DFT results

crystal & system & functional & remark & result \\
\hline
am-InGaZnO4 & In atom (bonded to 5 O; 3.81 Å from the defect) at an O vacancy (charge +2; the missing O was bonded to 1 Ga and 2 Zn; nearest metals Zn at 2.0 Å, Zn at 2.0 Å, Ga at 2.6 Å, Ga at 2.9 Å and In at 3.7 Å) & DFT (r2SCAN) & such values missed their lab check, which had only other elements; a learned potential made the glass; includes a lasting rearrangement of the glass; the sign means little, as η is near 1 & ¹¹⁵In NQCC (C_Q) 237 MHz; asymmetry parameter η of the electric field gradient tensor 0.95 \\
the aqueous equilibrium [Ga(H2O)6]³⁺ + HS⁻ ⇌ [Ga(HS)(H2O)5]²⁺ + H2O & ligand, in any protonation state: sulfide & ωB97M-V/SMD//B3LYP-D4 with 12 explicit outer waters & this method missed its lab check; the method's mean absolute error on like measurements is 1.8 log units & log stability constant (log₁₀ K) at 25 °C 5.5; standard Gibbs free energy of reaction at 25 °C -31.2 kJ mol⁻¹ \\
fifth transition state in the aqueous cleavage of the Si-O bond of SiF3-OB(OH)3⁻ (a cluster model of borosilicate glass) by H3PO4 & 3 further explicit waters, etchant at 1 mol/L, associative path; at this point: Si-O breaks & ωB97M-V/SMD//B3LYP-D4 & - & Si(central)–O(leaving) Wiberg index 0.15; IAO atomic charge at the Si centre 1.98 e; IAO charge q(O) of the leaving atom -0.73 e \\
the reaction CH3C(O)NCH* + O* → CH3C(O)NC* + OH* on Cu(111) & - & RPBE//rev-vdW-DF2 & not checked against measurements & ΔE_r (each adsorbed species calculated separately) -0.70 eV \\
the reaction HfNCl3* → HfNCl2* + Cl* on Hf/N-terminated HfN(100) & - & RPBE//rev-vdW-DF2 & the program warned about an electronic state & activation energy from the adsorbed reactant 0.58 eV \\
the gas-phase dissociative electron attachment e⁻ + Zr(MeCp)Me → Zr(MeCp)⁻ + CH3 & - & B2GP-PLYP-D3(BJ)//ωB97X-D3(BJ) & not checked against measurements & thermochemical threshold E_th(0 K) 2.51 eV \\
the reaction SiH2CH3* → CH3* + SiH2* on Si-terminated TiSi(210) (axes b < c < a) & - & harmonic transition-state theory on rev-vdW-DF2 & this method missed its lab check on barriers & log10 k_fwd (s⁻¹) at 200 °C -0.2; log10 k_fwd (s⁻¹) at 300 °C 2.1; log10 k_fwd (s⁻¹) at 400 °C 3.7; log10 of the site-normalized backward rate constant in s⁻¹ at unit coverages, 300 °C 7.6 \\
hydroxylated α-cristobalite SiO2(101) (single silanols, 4.9 OH/nm²) & band of the antisymmetric deformation of CH3 bonded to N (mixed with the antisymmetric deformation of CH3 bonded to C; 4 modes per cell) at the reacting site after the step O-H* + Mo(NtBu)2(NMe2)2 → O-Mo(NtBu)2(NMe2)* + HNMe2, computational cell 1.6 nm² in area & r2SCAN+rVV10 & such values missed their lab check in r2SCAN+rVV10; the product may have lower forms & harmonic vibrational frequency (intensity-weighted average) 1478 cm-1; harmonic band position after H → D exchange 1062 cm-1 \\
C–Ti pair (neutral atoms, isolated) & head-on impact, CM-frame energies, lowest electronic state obtained & scalar-relativistic LDA & not checked against measurements & minimum internuclear distance at a collision energy of 1000 eV 0.3253 angstrom; minimum internuclear distance at a collision energy of 3000 eV 0.1981 angstrom \\
Si-Si bond oxidation by H2O2 in water (silicon cluster model SiF3-SiH3) & 3 additional explicit water molecules, 1 M etchant, stepwise oxidation & ωB97M-V/SMD//B3LYP-D4 & this method missed its lab check & gas-phase electronic contribution to the activation free energy at 25 °C -17.4 kJ mol⁻¹; implicit solvation contribution to the free energy barrier at 25 °C 23.4 kJ mol⁻¹; ΔZPE‡ at 25 °C 2.3 kJ mol⁻¹; thermal enthalpy contribution to the Gibbs free energy of activation at 25 °C -2.2 kJ mol⁻¹; entropic barrier −TΔS‡ at 25 °C 57.0 kJ mol⁻¹ \\
B–La pair (neutral atoms, isolated) & lowest-energy state found, classical scattering from the repulsive branch, as a function of c.m. collision energy & scalar-relativistic MP2 & not checked against measurements; less sure, as one determinant describes the pair poorly & elastic momentum-transfer cross section Q_m at 1000 eV 0.728 Å²; elastic momentum-transfer cross section Q_m at 3000 eV 0.309 Å² \\
clean TiN (100) facet & bis(ethylcyclopentadienyl)ruthenium adsorbed on a full inhibitor layer of butylamine (bound by BuNH2 → C4H10N* + ½ H2; 5.6 per nm²), 1.78 nm² of surface per supercell & transition-state theory on optB88-vdW//r2SCAN+rVV10 & not checked against measurements; its electronic state is in doubt; with estimated vibrations & log10 of the rate constant for non-dissociative desorption in s⁻¹ at 150 °C 11.9 \\
W(CO)6 on Si(100)-(2×1) bearing a NH2–H pair on every dimer in the same-side (non-alternating) arrangement along the row & associative (non-dissociative) adsorption at 0.85 nm⁻² & r2SCAN+rVV10 & not checked against measurements & adsorption energy (negative if bound) -0.45 eV \\
interstitial oxygen in an a-HfO2 stack contacted on both sides by Ti3AlC(001) electrodes & 1.2 angstrom from the electrode's outer atomic plane at interface no. 1, 7.2×10¹³ per square centimetre & DFT (PBEsol) & one site in one model & Bader electrons gained by the electrode from the defect -1.06; Bader charge of the O atom -1.46 e \\
gaseous Al(SH) & name: (sulfanyl)aluminium & ωB97M-V//ωB97X-D3(BJ) & not checked against measurements; more diffuse functions might bind the anion more & electron affinity E(optimized neutral) − E(optimized anion) 0.16 eV; E(neutral) − E(anion) at the anion's equilibrium geometry 0.20 eV \\
surface reaction CH3CH2C(C)O* + O* ⟶ CH3CHC(C)O* + OH* on the Ru(10-15) slab & - & optB88-vdW//rev-vdW-DF2 & not checked against measurements & ΔE_r (each adsorbed species calculated separately) 0.05 eV \\
gaseous MoOCl(OMe)⁻ & doublet, anion of: chloro(methoxo)oxomolybdenum & B2GP-PLYP-D3(BJ)//ωB97X-D3(BJ) & - & E_el(quartet) − E_el(doublet) 0.37 eV \\
MoO2Br2* → MoOBr2* + O* on Mo(110) already carrying 10.7 × 10¹⁴ Si adatoms/cm² & slab area 1.12 × 10⁻¹⁴ cm² per cell & RPBE//rev-vdW-DF2 & the barrier may be far too high, as the path may not begin at the reactant's lowest pose; only an estimate, as no saddle converged & apparent activation barrier, referenced to the gas-phase reactant 0.16 eV; TS energy shift, covered minus clean surface, gas-referenced 3.14 eV \\
monoclinic HfO2(-111) hydroxylated to 2.3 bridged and 2.3 terminal OH groups/nm² & O atom (bonded to C, and to Hf of the surface) of intact adsorbed butanal, 0.76 nm⁻² coverage & r2SCAN+rVV10 & a bond of the surface opens & O–C bond length 1.37 angstrom; O–Hf bond length to the surface 2.02 angstrom; perpendicular height above the outermost heavy atom of the adsorbate-free substrate 0.2 angstrom \\
corundum-type gallium sesquioxide & Ge substituting for Ga (GeGa), +1 charge state, 1 × 10²⁰ defects per cm³, excluding scattering by free carriers, isotropic average & HSE06 (partly with r2SCAN force constants) + T-matrix and Boltzmann transport & the same calculation in r2SCAN missed its lab check on dopants that give free carriers; the defect's scattering is probably a little low & lattice thermal conductivity at room temperature with defect scattering from force-constant changes only 14.4 W/m·K \\
an adlayer of atomic Br on Al-terminated Al3Ti(110) & 1.4 nm² cell & r2SCAN+rVV10//rev-vdW-DF2 & not checked against measurements; the surface itself rearranges; at best metastable in rev-vdW-DF2; may be far too high, as forms that rebuild the surface were set aside & E_form per adsorbate (mean, 9.3 nm⁻², Br2(g) reference) -1.82 eV \\
polar o-HfO2 with 6.25% of the cations replaced by Sc and 1.56% of the O sites left vacant as compensation & (001) film, +2% epitaxial strain, one Hf30Sc2O63 SQS supercell & r2SCAN+rVV10 & - & density 9.823 g cm⁻³; effective phonon frequency of the polar modes 287 cm-1 \\
polar orthorhombic (Pca21) ZrO2 with Al on 12.5% of the cation sites and F on 6.25% of the anion sites & stress-free, one quasi-random Zr28Al4O60F4 cell, single domain, axis 1 the long one and 3 along the polarization as counted from fluorite & DFT (r2SCAN) & not checked against measurements; the polar phase is strongly distorted; a more distorted form of the stress-free polar phase is lower; uncertain, as one strain is very soft & piezoelectric tensor component d33 -5.0 pm/V; piezoelectric tensor component d31 -8.8 pm/V; piezoelectric tensor component d32 1.1 pm/V; piezoelectric tensor component d15 -32.1 pm/V; piezoelectric tensor component d24 12.2 pm/V \\
α-aluminum(III) oxide & F–H defect pair (F_O–H_i), minimum-energy configuration at every charge state & hybrid DFT (HSE06) & not checked against measurements & lowest principal value of the defect elastic dipole, q = -2, Fermi energy at the valence-band maximum (expansion positive) 3.4 eV; median eigenvalue of P_ij for q = -2 and E_F = E_v (positive = lattice expansion) 24.6 eV; largest eigenvalue of the defect force-dipole tensor at charge -2, with the Fermi level at the valence band edge (positive when the defect expands the lattice) 45.3 eV \\
bare silicon (001) wafer surface, 2×1 reconstructed & reaction N (adatom) + Si (top layer) → N (top layer) + Si (adatom) (an adatom's exchange into the top layer), slab model with a 2.36 nm² lateral cell & HSE06-D3(BJ)//r2SCAN+rVV10 & not checked against measurements; a bare dimer is flat rather than buckled in some state; its electronic state is in doubt & energy of reaction 0.75 eV; ΔE_r to the product at the lowest-energy site found 0.32 eV \\
Rh(CH2CHCH2)2(CH2CHCH) adsorbed on Rh(211) & - & RPBE//rev-vdW-DF2 & the same calculation in rev-vdW-DF2 missed its lab check & formation energy E_f with respect to solid rhodium and gaseous CH4 and H2 9.88 eV \\
Cl⁻ production by DEA to gas-phase SbCl2I with SbClI as the neutral fragment & - & ωB97M-V//ωB97X-D3(BJ) & not checked against measurements & thermochemical threshold E_th(0 K) -0.33 eV \\
gas-phase dissociative ionization e⁻ + BCl(NEt2) → B(NEt2) + Cl⁺ + 2 e⁻ & - & ωB97M-V//ωB97X-D3(BJ) & not checked against measurements & thermochemical threshold E_th(0 K) 16.64 eV \\
AlH(CH3)2 adsorbed on Al-terminated θ-CuAl2(001) precovered with 2.2 acac per nm² & 1.83 nm² cell, acac: acetylacetonate & RPBE//rev-vdW-DF2 & the same calculation in rev-vdW-DF2 missed its lab check on clean surfaces; the surface itself rearranges; the layer rearranges into a lower form than its reference; the clean surface's cell may differ in width & ΔΔE_ads vs. clean surface (positive = weaker binding) 0.60 eV \\
otherwise H-covered Si(001)-2×1 & reaction SiH4(g) → SiH3* + H* (dissociative adsorption) at the two atoms of one dimer (bare Ge and bare Ge), 2.36 nm² cell & ωB97M-V//r2SCAN+rVV10 with a CCSD(T) cluster correction & not checked against measurements & E_ads before reaction (negative = bound) -0.30 eV; ΔE_rxn from the separated reactants to the product -1.90 eV \\
a 3-atom Ir cluster on graphene & unreacted with the surface & r2SCAN+rVV10 & this method missed its lab check & energy of the heaped or upright form less the flat-lying form -0.56 eV \\
zinc blende AlN with Cr on 33.3% of the cation sites & stress-free, one quasi-random Al32Cr16N48 cell & r2SCAN+rVV10 & not checked against measurements; an electronic state is unsure & unit-cell dimension a 4.404 angstrom \\